DFT results

Within LAK ΔSCF on r²SCAN geometries, a metal with a share of the trapped electrons at interstitial H (charge -1; with two electrons trapped on metals) in amorphous multicomponent oxide with In, Ga and Zn cations in a mole ratio of 1:1:2 (remark: not checked against measurements; a learned potential made the glass; some sites may ionize in a larger cell; most sites include a lasting rearrangement of the glass; most sites are probably less stable than at charge +1) is found to have a scatter (1σ) of the core-level Zn 2p binding-energy shift (over 11 sites where that is Zn) of 0.30 eV.